Calculated properties

With ωB97M-V/SMD//B3LYP-D4, we obtain for water-induced In–P bond scission in aqueous In(OH)2(H2O)-PH2 (a molecular model of InP) (3 extra explicit H2O, pure water, hydrolysis reaction) (remark: this method missed its lab check; no saddle was found, so a constrained structure stands in for it; includes the metal's uptake of water; the metal may hold too few waters) an electronic energy of the second transition state relative to the separated reactants (In-P breaks) of 61.3 kJ/mol.

With ωB97M-V/SMD//B3LYP-D4, we obtain for the aqueous cleavage of the Si-Si bond of SiH-Si across the dimer of a nine-atom cage cut from Si(100) and capped with H (a cluster model of silicon) by F⁻ (3 additional explicit water molecules, 1 M etchant, associative mechanism) (remark: this method missed its lab check; no saddle was found, so a constrained structure stands in for it) an electronic energy of the second transition state relative to the separated reactants (Si-Si breaks) of 1.3 kJ/mol and an electronic energy of the third transition state relative to the separated reactants (Si-O forms) of 8.6 kJ/mol.

Calculations on the aqueous oxidation of the Si-H bond of Si(SiH3)(NH2)(OH)-H (a cluster model of silicon with nitrogen) by HO2⁻ (stepwise oxidation mechanism, 3 additional explicit waters, etchant concentration 1 mol/L) with ωB97M-V/SMD//B3LYP-D4 (remark: this method missed its lab check; probably too high, as this functional overestimates saddles with a long O-O bond) yield an electronic energy of the second transition state relative to the separated reactants (H-O forms, Si-H breaks, O-O breaks and H transfer) of -10.7 kJ/mol.

Calculations on Ge–Si oxidation by HO2⁻(aq) in SiGe modeled as the GeH(GeH3)(SiH3)-SiH3 cluster (stepwise oxidation mechanism, 3 additional explicit waters, etchant concentration 1 mol/L) with ωB97M-V/SMD//B3LYP-D4 (remark: this method missed its lab check; no saddle was found, so a constrained structure stands in for it) yield an electronic energy of the second transition state relative to the separated reactants (Ge-Si breaks) of -36.8 kJ/mol.

Calculations on the Ge-O bond-breaking step for Ge (cluster model GeH(GeH3)2-OH) reacting with HF in water (3 additional explicit water molecules, 1 M etchant, associative mechanism) with ωB97M-V/SMD//B3LYP-D4 (remark: this method missed its lab check; no saddle was found, so a constrained structure stands in for it) yield an electronic energy of the second transition state relative to the separated reactants (Ge-O breaks) of -40.7 kJ/mol.

Calculations on the aqueous cleavage of the Si-C bond of Si(OH)2F-CH2SiH3 (a cluster model of SiC or SiCO) by acid hydrolysis with H3O⁺ (3 further explicit waters, etchant at 1 mol/L, direct path with no adduct) with ωB97M-V/SMD//B3LYP-D4 (remark: this method missed its lab check; no saddle was found, so a constrained structure stands in for it; probably too high, as the hydronium must stay beside the bond) yield an electronic energy of the second transition state relative to the separated reactants (Si-O forms, Si-C breaks and H transfer) of 111.9 kJ/mol.

Calculations on Si-Br bond scission by HF in the halogen-etched Si model cluster Si(SiH3)3-Br in water (1 further explicit water, etchant at 1 mol/L, associative path) with ωB97M-V/SMD//B3LYP-D4 (remark: this method missed its lab check; no saddle was found, so a constrained structure stands in for it) yield an electronic energy of the second transition state relative to the separated reactants (Si-Br breaks) of 32.5 kJ/mol.

Calculations on the aqueous cleavage of the Zn-O bond of Zn(OH)(H2O)2-OSn(OH)3 (a cluster model of an oxide of In, Ga, Zn or Sn, such as IGZO or ITO) by oxalic acid (3 extra explicit H2O, [etchant] = 1 M, incoming ligand coordinates to the metal first) with ωB97M-V/SMD//B3LYP-D4 (remark: this method missed its lab check; the vibrations don't confirm a saddle; includes the metal's uptake of water; the metal may hold too few waters; forms with a further bridge, which can be much lower, were left out) yield an electronic energy of the second transition state relative to the separated reactants (Zn-O forms) of -178.7 kJ/mol.